Computed values

| Crystal | Symmetry | System | Theory | Remark | Substitution energy [eV] |
|---|---|---|---|---|---|
| ordered In0.5Ga0.5MnO3 | R3, No. 146 | F substitutional on O (FO) (3-fold site), sublattice concentration 1/24 | DFT-HSE06 | doubtful: it includes the strain energy of another functional's geometry | -1.4 |